DFT results

Compound	Symmetry	System	Method	Remark	Result
CoPtNi	P4/nmm	(100) surface, 6.6 Å film	PBEsol	doubtful	average DOS within approximately ±0.2 eV of the Fermi level 1.371 states/eV per atom; spin polarization near the Fermi level -66.30 %; max. atomic spin moment m_s 1.938 μ_B
(10-10) trigonal AuCu2Ni6Sn3 surface	P-3m1, #164	10.9-Å-thick slab	r2SCAN+rVV10	-	average DOS within approximately ±0.2 eV of the Fermi level 0.585 states/eV per atom
(001) monoclinic BeHg2Zn surface	P21, #4	18.8-Å-thick slab	PBE+D3(BJ)	-	average DOS within approximately ±0.2 eV of the Fermi level 0.302 states/eV per atom
NaTl	-	(110) film, about 8 Å thick, with La for the outermost Na	PBE	-	average DOS within approximately ±0.2 eV of the Fermi level 0.687 states/eV per atom
Ni	Fm-3m	(110) surface, 7.3 Å film	PBEsol	-	average DOS within approximately ±0.2 eV of the Fermi level 1.777 states/eV per atom; spin polarization near the Fermi level -82.68 %; max. atomic spin moment m_s 0.748 μ_B
(010) orthorhombic N3Nb2Ta surface	Amm2, #38	8.8-Å-thick slab	PBEsol	-	average DOS within approximately ±0.2 eV of the Fermi level 0.514 states/eV per atom
CuSe2	Pnnm	(010) surface, 9.3 Å film	PBE	-	average DOS within approximately ±0.2 eV of the Fermi level 0.524 states/eV per atom
(110) cubic AlCoCu surface	F-43m, #216	9.7-Å-thick slab	LDA	-	average DOS within approximately ±0.2 eV of the Fermi level 0.821 states/eV per atom; spin polarization near the Fermi level -32.12 %; max. atomic spin moment m_s 0.549 μ_B